Ta4RuFe3 (P4/mmm) by PBEsol => calculated electronic band gap 0.00 eV